DFT results

| formula | symmetry | theory | ΔE(VB1–VB2) [eV] |
|---|---|---|---|
| Ga3BN4 | Cm | r²SCAN | 0.13 |
| As1 Ba6 N1 Sb2 | P21/c, No. 14 | r2SCAN+rVV10 | 0.00 |
| Al5 Fr1 S8 | C2/m, No. 12 | r²SCAN | 0.04 |
| Cd1 Cs1 F6 In1 | Imma, No. 74 | r²SCAN | 0.56 |
| FrSH | I4/m | r2SCAN+rVV10 | 0.02 |
| C6H5Cu2N5 | P21/c, No. 14 | r2SCAN+rVV10 | 0.00 |
| Ag1 Br4 Cu1 Li2 | Pmn21, No. 31 | r2SCAN+rVV10 | 0.00 |
| wurtz-stannite Cu2ZnSiS4 | - | r²SCAN | 0.11 |